Simulation summary

wurtzite CdSe, +1.5% biaxial strain parallel to (0001) / r2SCAN meta-GGA / energy difference ΔE with respect to the unstrained lattice: 3.283 meV atom⁻¹ / mean biaxial stress (tension positive): 1.202 GPa
Fe2Co3Ni3 (space group #47) / DFT (PBEsol) / cell parameter a: 3.475 Å / b lattice parameter: 3.510 Å / unit-cell parameter c: 6.927 Å / ρ: 9.131 g/cm3 / mean nearest-neighbor separation: 2.448 Å / shortest bond length from Fe to its first coordination sphere: 2.447 Å